compound  system  theory  remark  result
amorphous InGaZnO4  O atom (bonded to 1 In, 1 Ga and 1 Zn; 3.37 Å from the defect) at interstitial H (charge -1; as H on metal; nearest metals Zn at 1.6 Å, Ga at 1.9 Å, Zn at 2.7 Å, Zn at 3.0 Å and Zn at 3.6 Å)  HSE06 on r2SCAN geometries  such values missed their lab check; a learned potential made the glass; usually not the lowest form at this charge  quadrupole coupling C_Q of ¹⁷O 4.34 MHz
amorphous indium gallium zinc oxide with an atomic ratio of In:Ga:Zn = 2:1:1  O atom (bonded to 1 In, 1 Ga and 1 Zn at 1.79 to 2.10 Å), defect-free, quenched sample 7  r2SCAN with semicore states  such values missed their lab check; a learned potential made the glass  quadrupole coupling C_Q of ¹⁷O 5.29 MHz
amorphous In-Ga-Zn oxide (In:Ga:Zn = 5:1:6)  O atom (bonded to 1 Ga and 2 Zn at 1.82 to 1.99 Å), defect-free, quenched sample 2  LAK on r2SCAN geometries  such values missed their lab check; a learned potential made the glass  quadrupole coupling C_Q of ¹⁷O -2.75 MHz
amorphous indium gallium zinc oxide with an atomic ratio of In:Ga:Zn = 2:1:2  O atom (bonded to 3 In; 3.11 Å from the defect) at an O vacancy (charge 0; the missing O was bonded to 3 In and 1 Ga; nearest metals Ga at 1.6 Å, In at 1.9 Å, In at 2.4 Å, In at 2.4 Å and Ga at 3.5 Å)  LAK on r2SCAN geometries  such values missed their lab check; a learned potential made the glass  quadrupole coupling C_Q of ¹⁷O 5.76 MHz
amorphous Ga2O3  O atom (bonded to 4 Ga at 1.87 to 2.32 Å), defect-free, quenched sample 4  HSE06 on r2SCAN geometries  such values missed their lab check; a learned potential made the glass  quadrupole coupling C_Q of ¹⁷O 3.81 MHz
amorphous indium gallium zinc oxide with an atomic ratio of In:Ga:Zn = 1:3:2  O atom (bonded to 1 In and 2 Ga; 2.73 Å from the defect) at an O vacancy holding two H (charge +2; as one H on metal and a hydroxyl; the missing O was bonded to 2 In, 1 Ga and 1 Zn; nearest metals Ga at 1.7 Å, In at 2.2 Å, Zn at 2.6 Å, In at 2.7 Å and Ga at 3.7 Å)  HSE06 on r2SCAN geometries  such values missed their lab check; a learned potential made the glass  quadrupole coupling C_Q of ¹⁷O 4.11 MHz
amorphous In-Ga-Zn oxide (In:Ga:Zn = 1:1:4)  O atom (bonded to 2 In and 2 Zn; 1.88 Å from the defect) at interstitial H (charge +1; as a hydroxyl; nearest metals Zn at 2.4 Å, Ga at 2.5 Å, Zn at 2.7 Å, Zn at 2.7 Å and Zn at 2.7 Å)  LAK on r2SCAN geometries  such values missed their lab check; a learned potential made the glass; includes a lasting rearrangement of the glass  quadrupole coupling C_Q of ¹⁷O 2.93 MHz
amorphous In-Ga oxide (In:Ga = 1:1)  O atom (bonded to 2 In and 1 Ga at 1.83 to 2.09 Å), defect-free, quenched sample 1  r2SCAN with semicore states  such values missed their lab check; a learned potential made the glass  quadrupole coupling C_Q of ¹⁷O 4.89 MHz
amorphous Ga-Zn oxide (Ga:Zn = 1:1)  O atom (neighbours Ga at 1.82 Å (which has 3 O), Ga at 1.89 Å (4 O), Zn at 1.93 Å (3 O); 2.92 Å from the defect) at an O vacancy (charge +2; the missing O was bonded to 2 Ga and 2 Zn; nearest metals Ga at 2.5 Å, Zn at 2.6 Å, Zn at 3.0 Å, Ga at 3.1 Å and Zn at 3.1 Å)  r²SCAN  such values missed their lab check; a learned potential made the glass  quadrupole coupling C_Q of ¹⁷O 6.68 MHz; field-gradient asymmetry η 0.13
amorphous indium gallium zinc oxide with an atomic ratio of In:Ga:Zn = 4:1:1  O atom (bonded to 2 In and 2 Ga; 2.93 Å from the defect) at an O vacancy holding one H (charge -1; as H on metal; the missing O was bonded to 3 In and 1 Zn; nearest metals Ga at 1.7 Å, In at 1.7 Å, In at 2.5 Å, In at 2.9 Å and Zn at 3.2 Å)  LAK on r2SCAN geometries  such values missed their lab check; a learned potential made the glass; metals trap two of the electrons, and in HSE06 such forms are almost never as stable as charge +1  quadrupole coupling C_Q of ¹⁷O 3.36 MHz
amorphous indium gallium zinc oxide with an atomic ratio of In:Ga:Zn = 2:2:1  O atom (bonded to 2 In and 1 Ga at 1.94 to 2.14 Å), defect-free, quenched sample 4  LAK on r2SCAN geometries  such values missed their lab check; a learned potential made the glass  quadrupole coupling C_Q of ¹⁷O 4.33 MHz
amorphous In-Ga-O with In:Ga = 3:1  O atom (bonded to 2 In and 1 Ga at 1.90 to 2.05 Å), defect-free, quenched sample 1  LAK on r2SCAN geometries  such values missed their lab check; a learned potential made the glass  quadrupole coupling C_Q of ¹⁷O 5.51 MHz
amorphous In-Ga-O with In:Ga = 1:5  O atom (bonded to 3 Ga; 3.00 Å from the defect) at interstitial H (charge -1; as a hydroxyl; nearest metals Ga at 2.6 Å, Ga at 2.6 Å, Ga at 2.7 Å, Ga at 2.8 Å and Ga at 2.8 Å)  r²SCAN  such values missed their lab check; a learned potential made the glass; metals trap two of the electrons, and in HSE06 such forms are almost never as stable as charge +1; includes a lasting rearrangement of the glass  quadrupole coupling C_Q of ¹⁷O 5.58 MHz; field-gradient asymmetry η 0.13
amorphous indium gallium zinc oxide with an atomic ratio of In:Ga:Zn = 3:1:2  O atom (bonded to 2 In and 1 Ga; to 1 In, 1 Ga and 2 Zn without the defect; 2.12 Å from the defect) at an O vacancy holding two H (charge +2; as one H on metal and a hydroxyl; the missing O was bonded to 1 In, 1 Ga and 2 Zn; nearest metals Zn at 1.7 Å, Ga at 2.0 Å, Zn at 2.1 Å, In at 3.0 Å and Ga at 3.4 Å)  HSE06 on r2SCAN geometries  such values missed their lab check; a learned potential made the glass; includes a lasting rearrangement of the glass  quadrupole coupling C_Q of ¹⁷O 5.33 MHz